We ran rev-vdW-DF2 on Si2BrF7 (space group P1) and found that its magnetic moment is 0.00 μB/atom.